Crystal	Space group	Case	Functional	Remark	Result
Ti₃MoC₄	R3̄m	neutral molybdenum vacancy defect, periodic cell with 32 atoms	HSE06	-	N(E) within ~0.4 eV of E_F 0.177 states/eV per atom
TiRh4Zn2Ge	P4/mmm	neutral Zn vacancy (site 1 of 2), 32-atom cell	HSE06	-	N(E) within ~0.4 eV of E_F 0.174 states/eV per atom
V5Ga3	I-4m2	-	HSEsol	-	N(E) within ~0.4 eV of E_F 0.436 states/eV per atom
Ta₃Mn	Pm3̄n	-	BEEF-vdW	-	N(E) within ~0.4 eV of E_F 1.084 states/eV per atom
Hf₂ZrAl	P4/mmm	substitutional lead on the aluminum site, sublattice concentration 1/8	WC	-	N(E) within ~0.4 eV of E_F 0.875 states/eV per atom
Sc₄IrCu₂Zn	R3̄m	-	BEEF-vdW	-	N(E) within ~0.4 eV of E_F 0.722 states/eV per atom
In₈N₅As₃	P3m1	substitutional zinc on the indium site (site 2 of 8), sublattice concentration 1/24	HSE06	-	N(E) within ~0.4 eV of E_F 0.072 states/eV per atom
RuSn₂	I4/mcm	substitutional iron on the tin site, sublattice concentration 1/16	r2SCAN+rVV10	-	N(E) within ~0.4 eV of E_F 0.605 states/eV per atom; spin polarization around the Fermi energy -1.09 %; net μ_spin per cell 3.636 μ_B; largest atomic spin magnetic moment 3.378 μ_B
Ca2AgAl7	C222	Sn substituting for Al (site 4 of 5), 1 in 21	PBEsol	-	N(E) within ~0.4 eV of E_F 0.292 states/eV per atom
Ti3PtO	I4/mcm	Zr substituting for Ti (15-fold site), 4.17% Zr	r2SCAN+rVV10	-	N(E) within ~0.4 eV of E_F 0.892 states/eV per atom
Al₃Te₄	C2/m	-	rev-vdW-DF2	-	N(E) within ~0.4 eV of E_F 0.216 states/eV per atom
ZrNb₂MoS₈	Imm2	neutral interstitial hydrogen, periodic cell with 24 atoms	optB88-vdW	-	N(E) within ~0.4 eV of E_F 0.550 states/eV per atom
ordered In₀.₇₅Al₀.₂₅As₀.₂₅Sb₀.₇₅	P3m1	-	HISS	-	N(E) within ~0.4 eV of E_F 0.027 states/eV per atom
α-Sn	Fd3̄m	substitutional iron dopant, dopant: Fe, 6.25%	HSEsol	-	N(E) within ~0.4 eV of E_F 0.190 states/eV per atom; net μ_spin per cell 3.974 μ_B; largest atomic spin magnetic moment 3.636 μ_B
ScRh₆P₄	P6̄	substitutional silver on the rhodium site (11-fold site), sublattice concentration 1/18	optPBE-vdW	-	N(E) within ~0.4 eV of E_F 0.449 states/eV per atom
Fe₆PtPdNi₂	P4mm	substitutional chromium on the iron site (site 3 of 6), dopant: Cr, 16.7%	HSE06	doubtful: it relaxed to a cell whose proportions differ from the given one's by over 8%	N(E) within ~0.4 eV of E_F 0.367 states/eV per atom; spin polarization around the Fermi energy -24.73 %; net μ_spin per cell 22.33 μ_B; largest atomic spin magnetic moment 3.816 μ_B